DFT results

Crystal; Case; Theory; Remark; Si-In distance in the product between the atoms that were meant to bond [Å]; Interatomic distance of the newly created Cl-In bond in the reaction product [Å]
clean (2×2)-reconstructed InN(0001) with indium adatoms; "reaction SiH2Cl2(g) → SiH2Cl* + Cl* (dissociative adsorption; SiH2Cl goes to the In adatom and Cl to the In rest atom) at an adatom and the nearest rest atom (bare In and bare In), periodic surface cell, 1.30 nm²"; r²SCAN+rVV10; "its electronic state is in doubt; the path was followed in a higher electronic state"; 3.19; 2.45